Computed values

At the r2SCAN meta-GGA level, Ir4 Mg1 Sn3 Y2 in P-4m2 shows a total DOS at the Fermi energy calculated with SOC of 0.52 per eV per atom. According to r2SCAN meta-GGA, KTa3O6(TeO3)2 in Pbcm has a shortest Ta–O distance of 1.85 Å, a shortest Te–O distance of 1.88 Å and a shortest K–O distance of 2.90 Å. At the r2SCAN meta-GGA level, Au4 Ga3 La2 Zn1 in P-4m2 shows a hyperbolic window width of 0.00 eV and a mean ε2 over 800–2500 nm (interband only, no Drude term) of 36. At the r2SCAN meta-GGA level, Ni1 P1 S1 in P2_13 shows a Ni 3d partial density of states at the Fermi level per eV per Ni atom of 0.86, a P 3p partial density of states at the Fermi level per eV per P atom of 0.28 and a S 3p partial density of states at the Fermi level per eV per S atom of 0.26. According to r2SCAN meta-GGA, Sc5Ru2 in C2/c has an ε″ (interband, 0.5 eV) of 74, an ε″ (interband, 0.75 eV) of 50, an ε″ (interband, 1 eV) of 33, an ε″ (interband, 1.25 eV) of 24, an ε″ (interband, 1.5 eV) of 24 and an ε″ (interband, 2 eV) of 20. According to r2SCAN meta-GGA, KTP-type AgTiO(PO4) has a mean net atomic charge of Ag from Bader analysis of 0.76 e, a mean net atomic charge of Ti from Bader analysis of 2.39 e, a mean net atomic charge of P from Bader analysis of 3.88 e and a mean net atomic charge of O from Bader analysis of -1.41 e. According to r2SCAN meta-GGA, CsNbO(SO4)2 in Pnma has a c-axis hole effective mass of 16 m_0 and a m*h,b of 18 m_0. According to r2SCAN meta-GGA, MnRhPtCu in Pmmm has a Cu 3d orbital occupancy per atom of 9.7 and a centre of gravity of the occupied Cu 3d states with respect to the Fermi energy of -2.54 eV. At the r2SCAN meta-GGA level, La4 O1 Pt2 in I4/mmm shows a L* of 74, a colour parameter a* of -4, a b* of 18 and a chroma in the CIE L*a*b* colour space of 19. At the r2SCAN + SOC level, Ba3WO6 in P21/c shows a valence-band spin splitting of 0.00 meV, a coefficient α of the SOC-induced valence-band spin splitting of 0.00 eV Å, a spin splitting ΔCB of 0.00 meV and a conduction-band spin-splitting coefficient α of 0.00 eV Å. According to r2SCAN shifted to the HSE06 gap + SOC, At2 In1 Tl1 in R-3m has a calculated energy difference ΔE (absorption onset minus band gap) of 0.04 eV, a direct absorption edge (α = 10 μm⁻¹) of 1.87 eV, a coefficient of direct absorption for 589 nm light of 23 per μm and a theoretical maximum power conversion efficiency of a 0.5 μm thick solar cell from direct absorption of 30.6 %. According to r2SCAN+rVV10, Cu1 Hg1 I2 in P2/m has a Bader volume averaged over Cu sites of 15.5 Å³, a Bader volume averaged over Hg sites of 31.0 Å³ and a Bader volume averaged over I sites of 41.0 Å³. At the r2SCAN meta-GGA level, CuGa2S4 in P-42m shows a Cu 3d orbital occupancy per atom of 9.5, a centre of gravity of the occupied Cu 3d states with respect to the Fermi energy of -2.08 eV, a Ga 4s orbital occupancy per atom of 1.0, a centre of gravity of the occupied Ga 4s states with respect to the Fermi energy of -7.77 eV, a Ga 4p orbital occupancy per atom of 1.7 and a S 3p orbital occupancy per atom of 4.6. According to HSE06 hybrid DFT, Au2 P2 S6 in C2/m has a calculated E_gap of 0.00 eV. At the r2SCAN meta-GGA level, Sr3PtAu in Cmmm shows a reflectivity for light of wavelength 450 nm of 27 %, a reflectivity for light of wavelength 550 nm of 56 %, a reflectivity for light of wavelength 633 nm of 56 % and a reflectivity for light of wavelength 650 nm of 55 %. At the r2SCAN shifted to the HSE06 gap level, Ba2Ru3O8 in C2/m shows an index of refraction for 589 nm light polarized perpendicular to the bc-plane of 2.22, a refractive index at 589 nm at 4° to the c axis of 2.91 and a principal refractive index at 589 nm approximately along b* of 3.61.